{"compound": "clean (-111) face of HfO2 in the monoclinic phase", "system": "surface Hf atom (bonded to 6 O, and to O of the adsorbate; 1.1 Å below the adsorbate-free surface's top heavy atom) beside intact adsorbed N2O, surface coverage 0.76 nm⁻²", "method": "r2SCAN on r2SCAN+rVV10 geometries", "atoms-in-molecules (AIM) charge on Hf in the ground state [e]": 2.64, "Bader charge of Hf with the core hole (hole charge included) [e]": 2.78}
{"compound": "a-SiO2 with OH coverage of 4.1 nm⁻²", "system": "Hf atom (in C3H9HfNO; bonded to O and N, and to 2 O of the surface) of the adsorbed product of the step (O)2Hf(NEtMe)2* + H2O → (O)2Hf(NEtMe)(OH)* + HNEtMe (earlier: Hf(NEtMe)4 binds at O-H and loses NEtMe as HNEtMe, then the grafted group loses NEtMe as HNEtMe to another O-H), surface coverage 0.69 nm⁻²", "method": "r2SCAN on r2SCAN+rVV10 geometries", "remark": "one small patch, and a learned potential made the glass; the surface is metastable, as it has a lower form; the product may have lower forms", "atoms-in-molecules (AIM) charge on Hf in the ground state [e]": 2.53, "Bader charge of Hf with the core hole (hole charge included) [e]": 2.65, "increase in the adsorbate's Bader electron population with the core hole (an overestimate of the charge transfer)": 0.36}
{"compound": "ordered Hf0.5Zr0.5O2", "space_group": "Pc", "system": "vacancy on the Hf sublattice next to F at the O position, polar orthorhombic phase, Hf and Zr in alternate (001) planes, charge -3, on the O site with 2 Hf at 2.04 to 2.13 Å and 1 Zr at 2.17 Å, atom: Hf with 6 O at 2.03 to 2.22 Å and 1 F at 2.14 Å, 2.1 Å from the defect", "method": "r2SCAN", "QTAIM atomic charge of Hf in the ground state [e]": 2.66, "Hf Bader charge variation ΔQ with respect to the perfect lattice [e]": 0.00}
{"compound": "Ti3AlC(001)/m-HfO2(001)/Ti3AlC(001) stack", "system": "Hf atom (bonded to 6 O at 2.01 to 2.49 Å and 1 Al at 3.08 Å; 2.8 Å into the monoclinic HfO2(001) from the electrode's outer plane) in a stack", "method": "r2SCAN", "remark": "one small model of the interface; the stack's own moments are left out", "hafnium net charge from Bader partitioning of the ground-state density [e]": 2.49, "number of screening electrons drawn onto the core-hole atom in states within roughly 1 eV of the Fermi energy": 0.63}
{"compound": "MIM structure with a monoclinic HfO2(010) dielectric, TiN(001) electrodes and 3.7 × 10¹⁴ cm⁻² of excess O", "system": "Hf atom (bonded to 7 O at 2.00 to 2.29 Å; 5.5 Å into the monoclinic HfO2(010) from the electrode's outer plane) in a stack", "method": "r2SCAN", "remark": "one small model of the interface", "hafnium net charge from Bader partitioning of the ground-state density [e]": 2.74}
{"compound": "gaseous hafnium tetrafluoride (HfF4)", "system": "Hf atom (bonded to 4 F), isolated molecule", "method": "r2SCAN on r2SCAN+rVV10 geometries", "atoms-in-molecules (AIM) charge on Hf in the ground state [e]": 2.69, "Bader charge of Hf with the core hole (hole charge included) [e]": 2.98}
{"compound": "hydroxylated α-Al2O3(0001), with 15.3 bridging OH per nm²", "system": "Hf atom (in C6H16HfN2; bonded to 2 N, and to 3 O of the surface) of the adsorbed product of the step O-H* + O-Hf(NEtMe)3* → (O)2Hf(NEtMe)2* + HNEtMe (earlier: Hf(NEtMe)4 binds at O-H and loses NEtMe as HNEtMe), coverage 0.73 per nm²", "method": "r2SCAN on r2SCAN+rVV10 geometries", "remark": "the product may have lower forms", "atoms-in-molecules (AIM) charge on Hf in the ground state [e]": 2.51, "Bader charge of Hf with the core hole (hole charge included) [e]": 2.60, "increase in the adsorbate's Bader electron population with the core hole (an overestimate of the charge transfer)": 0.46}
{"compound": "β-Si3N4(0001) with 6.0 F and 6.0 NH per nm²", "system": "Hf atom (in C4H12HfO4; bonded to 4 O, and to F of the surface) of reacted Hf(OMe)4 (turned into C4H12FHfO4 (with F from the slab, on Si)), surface coverage 0.67 nm⁻²", "method": "r2SCAN on r2SCAN+rVV10 geometries", "remark": "other products may be lower", "atoms-in-molecules (AIM) charge on Hf in the ground state [e]": 2.59, "Bader charge of Hf with the core hole (hole charge included) [e]": 2.75, "increase in the adsorbate's Bader electron population with the core hole (an overestimate of the charge transfer)": 0.17}
{"compound": "monoclinic HfO2(010) between W(110) electrodes with 5.6 more O per nm²", "system": "Hf atom (bonded to 7 O at 2.02 to 2.22 Å; 3.3 Å into the monoclinic HfO2(010) from the electrode's outer plane) in a stack", "method": "r2SCAN", "remark": "one small model of the interface", "hafnium net charge from Bader partitioning of the ground-state density [e]": 2.70, "number of screening electrons drawn onto the core-hole atom in states within roughly 1 eV of the Fermi energy": 0.38}